DFT results

| formula | space group | case | theory | result |
|---|---|---|---|---|
| chalcopyrite-type BeSiP2 | - | (110) face | the study of adsorption in HSE06+D4 (starting from r²SCAN's structures) | oxygen adsorption energy E_ads at the HSE06-D4 level 0.02 eV; sulfur adsorption energy E_ads at the HSE06-D4 level -0.40 eV; HSE06-D4 adsorption energy of O relative to that of S 0.424 eV |
| SnTl2O3 | Pnma | - | DFT (r2SCAN) | hydrogenic donor ionization energy ED 14.7 meV; effective Bohr radius of a hydrogenic donor 25.5 Å; static dielectric constant for point-charge screening 19.2 |
| AlFeNb | Amm2 | double counting: fixed, kelvin: 600, wavelength: 633 | r²SCAN+DMFT at 600 K with a fixed double counting, paramagnetic, from the conductivity under 0.5 eV | plasma energy from the DMFT conductivity integrated up to 0.5 eV 4.04 eV |
| Cr2VB4 | Immm | - | DFT (r2SCAN) | shear modulus G 222 GPa; modulus of elasticity in tension 502 GPa |
| PbSi53 | F-43m | - | r²SCANh | ΔEf 0.03 eV per atom |
| ScFe2Se4 | P-1 | - | DFT (r2SCAN) | shear modulus G 27 GPa; modulus of elasticity in tension 68 GPa |
| Nb2Hf2C3 | C2/m | - | DFT-PBEsol | shear modulus G 146 GPa; modulus of elasticity in tension 358 GPa |
| Zn16Sc2Ge | R3m | - | DFT (r2SCAN) | cell volume per atom 15.2 Å³ per atom |
| Ru5Fe11 | P4/mmm | (211) face | DFT (r2SCAN) | specific surface energy 2.72 J/m^2 |
| La3Au3Bi4 | I-43d | - | HSEsol | net magnetic moment μ 0.00 μ_B/atom |
| orthorhombic AlGdO3 | - | - | r²SCAN (on a learned potential's structures, which DFT didn't relax again where its forces were small, with any size correction from that potential's own relaxations) | diffusion barrier of interstitial copper along the most favourable path 0.637 eV |
| Zn2GeAs4 | Pnma | - | DFT (r2SCAN) | shear modulus G 33 GPa; modulus of elasticity in tension 84 GPa |
| La3BiO6 | R-3 | - | DFT (r2SCAN) | depth of the in-gap state of the self-trapped hole 1.93 eV; self-trapping energy of the hole polaron 0.863 eV |
| ScAu7Ba4F32 | P1 | - | DFT (r2SCAN) | cell volume per atom 16.8 Å³ per atom |
| RuZr5Sb3 | P6_3/mcm | (21-30) face | DFT (r2SCAN) | work function φ 3.89 eV |
| Sn2WO5 | P21/c | - | hybrid DFT (HSE06) | calculated electronic band gap 2.97 eV |